First-principles data

PBEsol gives a sheet of ordered W0.5Mo0.5Se2 (remark: doubtful) an electron effective mass m* of 0.67 mₑ.

r2SCAN predicts that tetragonal ordered PbHf0.5Ti0.5O3 in P4/mmm, no. 123 (remark: doubtful) has an electron effective mass m* of 0.82 mₑ.

MS2 predicts that a sheet of ordered W0.5Mo0.5S1.25Se0.75 (uniaxially strained in-plane by +3.6%, normal to a shortest lattice vector) has an electron effective mass m* of 0.37 mₑ.

PBE predicts that LuScO3 in P2/m has an electron effective mass m* of 1.02 mₑ.

mBJ gives ScGa4Al3N8 in Pm (-2% uniaxial strain along [100]) an electron effective mass m* of 0.31 mₑ.

PBE predicts that tetragonal CsPbI3 in P4/mbm, no. 127 has an electron effective mass m* of 0.20 mₑ.

rev-vdW-DF2 gives monoclinic ordered W0.25Mo0.75O3 in Pm, no. 6 (under biaxial strain of +1.5% in the (001) plane) an electron effective mass m* of 1.10 mₑ.

LDA (VWN) predicts that hexagonal ordered W0.5Mo0.5SSe in P-6m2, no. 187 has an electron effective mass m* of 0.49 mₑ.

PBEsol+D3 predicts that GaAl2PAs2 in P3m1 (+1.5% uniaxial strain along [0001], other dimensions held) has an electron effective mass m* of 0.33 mₑ.

PBE+D3(BJ) predicts that tetragonal K2PbBr6 in P4/mnc, no. 128 has an electron effective mass m* of 0.38 mₑ.

PBE predicts that Ti4N4SO in Cm (+3.38% shear strain between [001] and [010]) has an electron effective mass m* of 1.02 mₑ.

PBEsol gives monoclinic In2GaAl3N6 in Cm, no. 8 an electron effective mass m* of 0.20 mₑ.

PBE gives trigonal Cd3Mg3S5Se in P3m1, no. 156 an electron effective mass m* of 0.20 mₑ.

PBE predicts that cubic perovskite KMgF3 has an electron effective mass m* of 0.52 mₑ.

PBE predicts that monoclinic LuScSi2O7 in C2, no. 5 has an electron effective mass m* of 2.32 mₑ.

PBEsol predicts that monoclinic ordered Mg0.5Zn0.5SiN2 in P21, no. 4 has an electron effective mass m* of 0.35 mₑ.

AM05 gives tetragonal ScTaO4 in I-4m2, no. 119 (remark: doubtful) an electron effective mass m* of 0.48 mₑ.

PBEsol gives triclinic Hf2ZrSi3N8 in P1, no. 1 (+2% biaxial strain in (010), no Poisson relaxation) (remark: doubtful) an electron effective mass m* of 1.10 mₑ.

PBEsol gives La2Zr2O7 in Fd-3m (-2.4% uniaxial strain along [001]) an electron effective mass m* of 0.94 mₑ.

PBEsol gives hexagonal ordered InGa0.5Al0.5S3 in P-6m2, no. 187 an electron effective mass m* of 0.09 mₑ.

PBEsol gives gamma-MgH2 in Pbcn (+2% biaxial strain in the (001) plane, other dimensions held) (remark: doubtful) an electron effective mass m* of 0.42 mₑ.

r2SCAN predicts that Mg4Te3Se in P-43m has an electron effective mass m* of 0.23 mₑ.

PBEsol predicts that orthorhombic Ba2SrTi3O9 in Cmmm, no. 65 (uniaxially strained by +1.6% along [100], zero transverse strain) (remark: doubtful: the result may have an error that comes from the set-up or the analysis) has an electron effective mass m* of 0.57 mₑ.

PBE predicts that trigonal CsScMo2O8 in P-3m1, no. 164 (uniaxially strained by +1% along [1-100], zero transverse strain) has an electron effective mass m* of 1.18 mₑ.

optB88-vdW predicts that hexagonal ordered Mo0.5W0.5S2 in P-6m2, no. 187 (+1.6% biaxial strain in (0001), no Poisson relaxation) has an electron effective mass m* of 0.66 mₑ.

rVV10 predicts that AlB2N3 in Fmm2 has an electron effective mass m* of 0.65 mₑ.

r2SCAN+D3(BJ) gives rhombohedral Zn6HgTe7 in R3m, no. 160 an electron effective mass m* of 0.08 mₑ.

PBE gives orthorhombic Ba4Ti2PtO10 in Cmce, no. 64 (uniaxially strained by +3% along [010], zero transverse strain) an electron effective mass m* of 1.39 mₑ.

PBE predicts that BaTiO3 in I4/m (+1% biaxial strain in the (001) plane) (remark: doubtful) has an electron effective mass m* of 4.01 mₑ. Experimentally, unstrained BaTiO3 (phase not stated) has an electron mass of 10 m_e (smallest effective mass, slightly oxygen-deficient).

PBE gives SnGeSiS6 in Cc (-3% biaxial strain in the (001) plane) an electron effective mass m* of 0.53 mₑ.

rev-vdW-DF2 gives trigonal ordered WS1.5Te0.5 in P3m1, no. 156 (uniaxially strained by +1% along [1-100], zero transverse strain) an electron effective mass m* of 0.43 mₑ.

PBEsol gives alpha-PbO in P4/nmm, no. 129 an electron effective mass m* of 0.31 mₑ.